Simulation summary

formula & space group & method & result \\
\hline
Ta$_2$VSe$_4$S$_2$ & R3m & r2SCAN+rVV10 & formation energy -0.94 eV/atom \\
HfRu$_3$Ga$_2$ & P-3m1 & DFT (r2SCAN) & states at Fermi level with spin-orbit coupling 0.59 per eV per atom \\
Th$_9$PuO$_{20}$ & P-1 & r2SCAN+U & volume 14.5 Å³/atom \\
CuNbS$_3$ & Cmcm & DFT (r2SCAN) & interband ε2 (3 eV) 16; interband ε2 (5 eV) 8.4 \\
K$_3$H$_2$I & P-3m1 & r2SCAN+rVV10 & electron effective mass 0.58 m_e \\
WFe$_2$Ni$_2$ & C2/m & DFT (r2SCAN) & reflectance (450 nm) 58 %; reflectance (550 nm) 57 %; reflectance (633 nm) 59 %; reflectance (650 nm) 59 % \\
CsNaMnSe$_3$ & P2$_1$/m & r2SCAN+rVV10 & volume 28.6 Å³/atom \\
Sr2AuTe & Cmcm & r2SCAN+rVV10 & nearest neighbours (Au–Au) 2.94 Å; nearest neighbours (Sr–Te) 3.23 Å \\
La2ZnVO6 & P21/c & r2SCAN+U & volume 12.2 Å³/atom \\
ZrCrAl$_4$ & Pmma & DFT (r2SCAN) & states at the Fermi level per eV per atom of its element (Zr 4d) 0.55; states at the Fermi level per eV per atom of its element (Cr 3d) 0.84; states at the Fermi level per eV per atom of its element (Al 3p) 0.17 \\
Sc$_2$FeNiGa$_4$ & Amm2 & DFT (r2SCAN) & field gradient Vzz (Fe) 4.03 ×10²¹ V/m²; field gradient's asymmetry (Fe) 0.12; field gradient Vzz (Ni) 3.44 ×10²¹ V/m²; field gradient's asymmetry (Ni) 0.37; quadrupole coupling size (Ni) 13.5 MHz; highest NQR line (Ni) 6.88 MHz \\
Sr$_6$PdPt & Amm2 & r2SCAN+rVV10 & states at the Fermi level per eV per atom of its element (Sr 4d) 0.42; states at the Fermi level per eV per atom of its element (Pd 4d) 0.051; states at the Fermi level per eV per atom of its element (Pt 5d) 0.066 \\